Simulation summary

DFT (PBE) run on SrMg2N2 (space group P-3m1) finished: directional harmonic mean hole mass ⟨1/m_h*⟩⁻¹ = 0.491 m_e
DFT (PBE) run on TiSi2C3 (space group I-4m2), +3% biaxial strain in the (001) plane, other dimensions held finished: directional harmonic mean hole mass ⟨1/m_h*⟩⁻¹ = 0.750 m_e, E_strain = 25.50 meV atom⁻¹, average in-plane normal stress (+ tensile, − compressive) = 11.66 GPa
AM05 run on NaCl-type sodium bromide finished: directional harmonic mean hole mass ⟨1/m_h*⟩⁻¹ = 0.982 m_e
r2SCAN meta-GGA run on zinc-blende boron phosphide finished: directional harmonic mean hole mass ⟨1/m_h*⟩⁻¹ = 0.265 m_e
PBEsol+U run on Rb3TaO8 (space group I-42m) (remark: doubtful) finished: directional harmonic mean hole mass ⟨1/m_h*⟩⁻¹ = 3.917 m_e
DFT (PBEsol) run on cubic BAs (space group F-43m), +1.2% biaxial strain in the (111) plane finished: directional harmonic mean hole mass ⟨1/m_h*⟩⁻¹ = 0.230 m_e, E_strain = 4.071 meV atom⁻¹, average in-plane normal stress (+ tensile, − compressive) = 4.247 GPa
PBEsol+D3(BJ) run on Ca2PI (space group R-3m), -2.4% biaxial strain in the (11-20) plane finished: directional harmonic mean hole mass ⟨1/m_h*⟩⁻¹ = 0.623 m_e
DFT (PBEsol) run on BeHgZnTe3 (space group P3m1) finished: directional harmonic mean hole mass ⟨1/m_h*⟩⁻¹ = 0.153 m_e, Hill-averaged shear modulus G_H = 21.84 GPa, Young's modulus (Voigt–Reuss–Hill average) = 57.05 GPa, C11 = 77.65 GPa, C12 = 31.51 GPa
DFT (PBEsol) run on Al2ScInN4 (space group R-3m) finished: directional harmonic mean hole mass ⟨1/m_h*⟩⁻¹ = 0.689 m_e, Hill-averaged shear modulus G_H = 147.9 GPa, Young's modulus (Voigt–Reuss–Hill average) = 363.6 GPa, C11 = 442.5 GPa, C12 = 130.2 GPa
DFT-LDA run on Mg2PI (space group R-3m) finished: directional harmonic mean hole mass ⟨1/m_h*⟩⁻¹ = 0.367 m_e, Hill-averaged shear modulus G_H = 28.71 GPa, Young's modulus (Voigt–Reuss–Hill average) = 72.58 GPa, C11 = 115.2 GPa, C12 = 30.55 GPa
TASK run on Li3As (lithium arsenide) (space group P63/mmc) finished: directional harmonic mean hole mass ⟨1/m_h*⟩⁻¹ = 0.622 m_e
DFT (PBEsol) run on HfNiGe (space group F-43m), -1.2% biaxial strain in the (001) plane finished: directional harmonic mean hole mass ⟨1/m_h*⟩⁻¹ = 0.528 m_e, E_strain = 4.587 meV atom⁻¹, average in-plane normal stress (+ tensile, − compressive) = -3.783 GPa
PBEsol+D3(BJ) run on Mg3ZnO4 (space group Pm-3m), -2% biaxial strain in the (001) plane (remark: doubtful) finished: directional harmonic mean hole mass ⟨1/m_h*⟩⁻¹ = 0.748 m_e
DFT (PBE) run on rock-salt BaSe (space group Fm-3m) finished: directional harmonic mean hole mass ⟨1/m_h*⟩⁻¹ = 0.491 m_e, Hill-averaged shear modulus G_H = 21.18 GPa, Young's modulus (Voigt–Reuss–Hill average) = 53.10 GPa, C11 = 79.89 GPa, C12 = 13.92 GPa, C44 = 15.62 GPa
DFT-LDA run on K4ClF3 (space group Pm-3m) (remark: doubtful) finished: directional harmonic mean hole mass ⟨1/m_h*⟩⁻¹ = 1.982 m_e
DFT (PBE) run on B1 strontium selenide, -1.6% uniaxial strain along [110] finished: directional harmonic mean hole mass ⟨1/m_h*⟩⁻¹ = 0.418 m_e